DFT results

Formula, Symmetry, Functional, Average volume per atom [Å^3/atom]
NiCoIn intermetallic, "P63/mmc, #194", DFT-PBE, 14.1
PtPd3SiGe3, "Pm, #6", DFT-PBEsol, 15.6